PET-OMat-S (machine-learned potential) gives MgIn2ZnSn2 (space group Ibam) (remark: without LO-TO splitting) a highest phonon wavenumber at q = 0 (without LO–TO splitting) of 217 1/cm.